Q: What does WC give for CaMgGa<sub>2</sub>Al (space group I-4m2, tetragonal) (remark: doubtful: it includes the strain energy of another functional's geometry)?
A: The ΔE<sub>f</sub> is -0.38 eV/atom.

Task: estimate the hybrid DFT (HSE06) result for 211 MAX phase Ta<sub>2</sub>AlC.
Answer: ΔE<sub>f</sub> -0.67 eV/atom

Task: estimate the PET-OMAD-S (machine-learned potential) result for In<sub>2</sub>Al<sub>4</sub>As<sub>5</sub>Sb (space group P3m1, trigonal).
Answer: ΔE<sub>f</sub> -0.28 eV/atom

Q: What does DFT (r2SCAN) give for TiGaH<sub>6</sub> (space group R-3m, rhombohedral)?
A: The ΔE<sub>f</sub> is 0.26 eV/atom.

Q: What does hybrid DFT (HSE06) give for ordered CdS<sub>0.75</sub>Se<sub>0.25</sub> (space group Pc, monoclinic)?
A: The ΔE<sub>f</sub> is -0.74 eV/atom.

Q: What does DFT-PBEsol give for Mo<sub>2</sub>Cu<sub>3</sub>Ni<sub>3</sub> (space group P-6m2, hexagonal)?
A: The ΔE<sub>f</sub> is 0.19 eV/atom.

Q: What does DFT (r2SCAN) give for TaNi<sub>6</sub>Cd (space group P4/mmm, tetragonal)?
A: The ΔE<sub>f</sub> is -0.14 eV/atom.

Q: What does SCAN give for ordered Sn<sub>0.5</sub>Ge<sub>0.5</sub>O<sub>2</sub> (space group Cmmm, orthorhombic)?
A: The ΔE<sub>f</sub> is -1.85 eV/atom.